{"formula": "SiO2(101) (α-cristobalite, single SiOH: 4.9 nm⁻²)", "case": "Co atom (in CoHO2; bonded to O, and to 2 O of the surface) of the adsorbed product of the step O-Co(C5H5)* + H2O2 → O-Co(OOH)* + CpH (earlier: CoCp2 binds at O-H and loses Cp as CpH), surface coverage 0.61 nm⁻²", "xc": "r²SCAN on r²SCAN+rVV10 geometries", "remark": "the product may have lower forms", "Bader charge on Co in the ground state [e]": 1.25, "site-resolved Co spin moment in the electronic ground state [μ_B]": 2.57}
{"formula": "C (carbon)", "sg": "Fd-3m", "case": "interstitial boron atom, μ_tot(q = 0) = 1 μB, μ_tot(q = -1) = 0 μB", "xc": "r²SCAN", "remark": "the same atoms are lower as another defect; may be a broken-symmetry spin state; it has rearranged away from the named sites", "configuration-coordinate difference ΔQ between the q = 0 and q = -1 equilibrium geometries [amu^½ Å]": 1.03, "maximum atomic displacement between charge states 0 and -1 [angstrom]": 0.16}
{"formula": "the reaction CHNC* → CH* + CN* on Sc/Si-terminated ScSi(010) (axes c < a < b)", "xc": "optB88-vdW//rev-vdW-DF2", "remark": "the same calculation in rev-vdW-DF2 missed its lab check", "activation barrier relative to the adsorbed reactant [eV]": 0.85}
{"formula": "clean Co(0001) single-crystal surface", "case": "ordered monolayer of the alkyne C8H6 (R-C≡CH → RCC* + ½ H2, R = phenyl), grafting density 3.17 molecules/nm², 1 per simulation cell", "xc": "optB88-vdW on rev-vdW-DF2 geometries", "remark": "not checked against measurements; uncertain by about 0.2 μB", "spin moment change Δm_s of the FM slab on coating [μB per molecule]": -1.6}
{"formula": "Ru2Al3", "sg": "I4/mmm", "case": "Rh migration by the vacancy mechanism, starting from Rh on Al's site and a vacancy of Al, whose lowest pair has Rh moved to Ru's site", "xc": "RPBE on r²SCAN geometries", "remark": "the same calculation in r2SCAN missed its lab check; an upper bound", "diffusion activation energy at constant vacancy concentration [eV]": 0.64}
{"formula": "a single Co adatom on Cu(111) with Pb in a quarter of its top layer", "xc": "r²SCAN+rVV10", "remark": "not checked against measurements; the added element's arrangement is assumed", "lowest-barrier direction's hop activation energy [eV]": 0.590, "surface exchange barrier [eV]": 1.050}
{"formula": "hydroxylated monoclinic HfO2(-111), with 2.3 terminal OH and 2.3 bridging OH per nm²", "case": "loss peak (mostly the O-H stretch of OH bonded to Hf) in the infrared difference spectrum (after less before, reacting groups only, field normal to the surface, 20 cm-1 line width) of the step O-H* + GaEt3 → O-GaEt2* + C2H6, 1.3 nm² cell", "xc": "r²SCAN+rVV10", "remark": "such values missed their lab check in r2SCAN+rVV10; the product may have lower forms", "harmonic vibrational frequency [1/cm]": 3809}
{"formula": "polar orthorhombic (Pca21) Hf0.5Zr0.5O2 with Ho on 6.25% of the cation sites and compensating vacancies on 1.56% of the O sites", "case": "stress-free, one quasi-random Hf15Zr15Ho2O63 cell, lowest unconstrained path found for polarization reversal in 32 formula units", "xc": "r²SCAN+rVV10", "remark": "not checked against measurements", "polarisation switching barrier [meV per formula unit]": 41.0}
{"formula": "Si_1 on Ir(110)", "xc": "PBEsol", "remark": "the same calculation in r2SCAN+rVV10 missed its lab check on barriers; a lower route may have been missed", "ΔE_hop, second easiest direction [eV]": 1.218}
{"formula": "AlN (aluminium nitride)", "case": "substitutional calcium on the aluminum site next to a nitrogen vacancy, charge -1, spin 1/2, about C1 symmetry, nucleus: N with 4 Al at 1.88 Å, 1.88 Å from the atom with the most spin", "xc": "DD-PBE0 on HSE06 geometries", "isotropic ¹⁴N hfcc [MHz]": 16.2, "¹⁴N anisotropic hyperfine constant b (A∥ = a + 2b) [MHz]": 1.70, "¹⁴N nuclear quadrupole coupling constant [MHz]": -0.15, "Voronoi atomic spin population ρ [electrons]": 0.036}
{"formula": "an extra Fe atom in amorphous HfO2", "case": "charge +1, Fermi level at mid-gap, mean over cells' lowest sites", "xc": "r²SCAN+rVV10 on r²SCAN geometries", "remark": "not checked against measurements; a learned potential made the glass; the glass settled further in some cells", "solution energy with bulk iron as the reference state [eV]": 0.98, "incorporation energy relative to an isolated Fe atom [eV]": -3.91}
{"formula": "AlSb (aluminium antimonide)", "case": "substitutional tungsten on the aluminum site, defect conc. 1E20/cm3, q = +1, 2 unpaired e⁻, excl. free-carrier scattering", "xc": "r²SCAN + T-matrix and Boltzmann transport", "remark": "this method missed its lab check on dopants that give free carriers; the defect's scattering is probably a little low; leaves out scattering by the defect's spin or reorientation", "300 K lattice thermal conductivity with phonon MFPs boundary-limited to 20 nm [W/(m K)]": 4.44, "300 K lattice thermal conductivity with phonon MFPs boundary-limited to 100 nm [W/(m K)]": 8.93, "300 K lattice thermal conductivity with phonon MFPs boundary-limited to 1000 nm [W/(m K)]": 15.0}
{"formula": "the reactant complex of the gas-phase oxidative addition MoHCp(CO)2 + CH3CH2I → MoH(C2H5)CpI(CO)2", "case": "singlet", "xc": "PW6B95-D3(BJ)//ωB97X-D3(BJ)", "remark": "not checked against measurements", "ΔH_298 with respect to the isolated reactants [kJ mol⁻¹]": -105.1}
{"formula": "CH3-precovered (5.4 nm⁻²), Si-terminated CoSi2(111) with adsorbed CH4", "case": "supercell area of 1.12 nm²", "xc": "r²SCAN+rVV10//rev-vdW-DF2", "remark": "the same calculation in rev-vdW-DF2 missed its lab check on clean surfaces; the surface itself rearranges", "adsorption energy E_ads (negative = bound) [eV]": -0.16, "change in adsorption energy relative to the clean surface (positive = weaker binding) [eV]": -0.04}
{"formula": "N adsorbed on clean Rh(100), coverage 3.5 nm⁻²", "case": "reaction NH3(g) → N(surface) + 3/2 H2(g), 1.15 nm² supercell", "xc": "rev-vdW-DF2//r²SCAN+rVV10", "remark": "r2SCAN+rVV10 missed its lab check", "ΔE_r averaged over coverage from 0 to this value [eV]": 0.25}
{"formula": "Si4O5N2/Si(001)", "case": "N atom (bonded to 3 Si at 1.70 to 1.77 Å; 2.5 Å from the defect's centre; 0.4 Å into the amorphous Si4O5N2 from the interface) at an O vacancy with added NH (charge 0; 0.2 Å into the amorphous Si4O5N2 from the interface) in a stack", "xc": "PBEsol ΔSCF on HSE06 geometries", "remark": "atoms' shifts narrowly missed their lab check; one small model of the interface", "N 1s XPS peak shift toward higher binding energy from the average position inside the amorphous Si4O5N2 before the defect is introduced [eV]": -0.62, "N 1s ΔBE (initial-state part, ref. mean BE inside a-Si4O5N2 without the defect) [eV]": -0.01, "total minus initial-state N 1s BE shift, both measured from the mean line inside the amorphous Si4O5N2 with the defect absent [eV]": -0.61}